r2SCAN meta-GGA predicts that Ba2ZnSi3 (P6/mmm) has a mass density of 4.55 g/cm3, a cohesive energy per atom of 3.76 eV atom⁻¹ and an electronic DOS g(E_F) of 0.49 per eV per atom.
r2SCAN meta-GGA predicts that Rb2Au6Pb (P-3m1) has a volume per atom of 24.6 Å³ per atom.
PBEsol, harmonic predicts that CsZn4P3 (P4/mmm) (element: Cs) has a PBEsol frequency of the lowest zone-center optical mode (imaginary given as negative) of 48 cm⁻¹, a PBEsol maximum zone-center phonon frequency without the nonanalytic term of 315 cm⁻¹, a PBEsol-calculated frequency of the lowest-lying cell-doubling phonon (negative for an unstable mode) of 28 cm⁻¹, a most negative imaginary-mode wavenumber calculated with the PBEsol functional (0 if none) of 0 cm⁻¹, a maximum lattice vibrational frequency at the PBEsol level of 320 cm⁻¹ and a centroid of the PBEsol phonon density of states of 162 cm⁻¹.
r2SCAN meta-GGA predicts that Ni3Pb2Bi2 (R-3m) has a volume per atom of 23.1 Å³ per atom.